With hybrid DFT (HSE06), we obtain for Sc3ZrAs2 (P-4m2) an electronic density of states near the Fermi level (within about 0.2 eV) of 0.520 states/eV per atom.
With hybrid DFT (HSE06), we obtain for Hf6ZrTiRh4 (I4mm) a volume of 18.3 A^3/atom.
With DFT (r2SCAN), we obtain for SrCo3O4 (P4/mmm) an electronic density of states near the Fermi level (within about 0.4 eV) of 0.320 states/eV per atom, an electron spin polarization in an energy window around E$_F$ of -68.83 % and a highest spin magnetic moment among all atomic sites of 2.608 μ_B.
With SevenNet-0+D3(BJ) (machine-learned potential), we obtain for Ba2CaB2Te2Se4 (P-1) a formation energy from the elements of -1.07 eV per atom.
Calculations on Hg$_3$SbAs$_2$P$_3$ (P31m, #157) with vdW-DF2 yield a volume of 32.2 A^3/atom.
Calculations on Cd3Hg3Se2S4 (Cm) with optB88-vdW (remark: doubtful: it includes the strain energy of another functional's geometry) yield a formation energy from the elements of -0.40 eV per atom.
With WC, we obtain for CuO (P4$_2$/mmc, #131) (-2.4% strain along [100], no Poisson relaxation) a lowest ω$_{opt}$(Γ) (< 0 if imaginary) of 165.2 cm-1.
Calculations on defect zinc-blende Si$_3$P$_4$ (biaxially strained by -0.75% in the (110) plane) with TPSS yield a calculated band-gap energy of 0.43 eV.